Simulation summary

## monoclinic gadolinium sesquichloride (Gd2Cl3) (space group C2/m, #12), neutral Gd vacancy (5-fold site), 30-atom simulation cell
DFT (PBEsol) results
average displacement of first-nearest-neighbor atoms away from the defect site: 0.059 Å
largest displacement of a host atom: 0.214 Å

## Ba2ThCu2Se5 (space group C2/m), neutral Cu-on-Se antisite (site 1 of 3), 30-atom cell
r2SCAN meta-GGA results
average displacement of first-nearest-neighbor atoms away from the defect site: -0.057 Å
largest displacement of a host atom: 0.106 Å

## monoclinic ordered Zr0.5Ti1.5VSi3 (space group Pm, #6), neutral antisite Si on the Ti sublattice (next to 8 Si and 4 Ti), 24-atom simulation cell
r2SCAN meta-GGA results
average displacement of first-nearest-neighbor atoms away from the defect site: -0.041 Å
largest displacement of a host atom: 0.200 Å

## monoclinic ordered AlTa0.5Nb0.5O4 (space group C2, #5), neutral O vacancy (site 1 of 4), 24-atom simulation cell
r2SCAN meta-GGA results
average displacement of first-nearest-neighbor atoms away from the defect site: -0.074 Å
largest displacement of a host atom: 0.328 Å